Simulation summary

With r2SCAN+rVV10, we obtain for the reaction Ni* + 2 Cl* + HI(g) → Ni vacancy + NiClI(g) + HCl(g) at a top Ni atom (originally bonded to 5 Cl) on NiCl2(10-14) (1.44 nm² cell) (remark: this method missed its lab check on which materials etch) an overall reaction energy per removed atom of 3.18 eV.

Calculations on the aqueous complexation of [Pb(H2O)6]²⁺ by C6H5N3 yielding [Pb(C6H5N3)(H2O)4]²⁺ + 2 H2O (ligand, in any protonation state: benzotriazole) with PBE0-D3(BJ)/SMD//B3LYP-D4 with 12 explicit outer waters (remark: the same calculation in ωB97M-V/SMD missed its lab check; the method's mean absolute error on like measurements is 2.2 log units) yield a decadic logarithm of the complexation constant at 25 °C of 0.6.